DFT-r2SCAN run on amorphous InGaZnO4, O atom (bonded to 2 Ga and 2 Zn; to 1 In, 1 Ga and 2 Zn without the defect; 2.13 Å from the defect) at an O vacancy (charge +2; the missing O was bonded to 2 Ga and 1 Zn; nearest metals Zn at 1.6 Å, Ga at 2.3 Å, Ga at 2.3 Å, Ga at 2.6 Å and Ga at 3.2 Å) (remark: not checked against measurements; a learned potential made the glass; without the cell's charged background, about 0.2 eV higher per unit of positive charge; with the core hole its sign may differ) finished: ΔEB(O 1s, initial state) with respect to the pristine-film O average = 0.49 eV, ΔEB(O 1s, initial state) with respect to the same site in the defect-free cell = 0.27 eV